Calculated properties

Formula	Symmetry	Functional	Remark	Mixing enthalpy with respect to C2/m Sr2Ni2As2N and C2/m Sr2Ni2Sb2N [meV per atom]
Sr4Ni4Sb3AsN2	P1, #1	WC	doubtful: it includes the strain energy of another functional's geometry	10.62